## tetragonal Br1 H2 I1 Sr2 in P4mm, tetragonal
DD-r2SCANH with spin-orbit coupling results
calculated band gap: 5.47 eV

## CaIn4P4 in P63mc, no spin
DFT (r2SCAN) results
D_calc: 4.54 g cm⁻³
E_coh: 3.38 eV/atom

## orthorhombic B1 Na1 O3 Sr1 in Pnma, orthorhombic
hybrid DFT (HSE06) results
calculated band gap: 5.93 eV

## monoclinic Ba2 H6 Ni1 in C2/m, monoclinic
DFT (r2SCAN) results
formation enthalpy: -0.47 eV/atom

## tetragonal Br1 Cd4 Cs2 Rh2 in P4/mmm, tetragonal
DFT (r2SCAN) results
net transport spin polarization along the majority-spin direction: 0.0 %
ħω_p (minimum over directions): 0.35 eV
ωp (maximum over directions): 3.66 eV
ρ × λ: 30.9 10⁻¹⁶ Ω m²
resistivity–mean free path product along the most favorable axis: 20.8 10⁻¹⁶ Ω m²
vF (rms): 5.19 10⁵ m/s

## orthorhombic Ga2 S1 Se2 in Imm2, orthorhombic
r2SCAN, of the electrons alone, at long wavelengths results
Δn: 0.074
n: 2.538

## rhombohedral Ca1 Cs1 O4 Ta1 in R3̄, rhombohedral
DFT (r2SCAN) results
E_hull (compound itself excluded from the hull): 29 meV per atom

## Mo3O9·H2O in Cm
DFT (r2SCAN) results
D_calc: 4.05 g cm⁻³
E_hull (compound itself excluded from the hull): 22 meV per atom
E_coh: 5.17 eV/atom

## hexagonal Fe3 Mn2 Th1 in P6mm, hexagonal
DFT (r2SCAN) results
net spin moment: 0.00 μB per atom

## defect chalcopyrite CdGa₂Se₄
G₀W₀@r2SCAN results
lowest direct Eg^QP (G0W0 from r2SCAN): 2.79 eV
offset of the smallest direct gap above the band gap in G0W0 starting from r2SCAN: 0.00 eV
measured: smallest direct gap 2.5 eV (photoconductivity)

## tetragonal P2 Zn1 in I4₁22, tetragonal
r2SCAN+rVV10 results
electron effective mass: 0.28 m_e

## cubic Ca1 F3 Li1 in Pm3̄m, cubic
r2SCAN, of the electrons alone, at long wavelengths results
n: 1.525
Δn: 0.000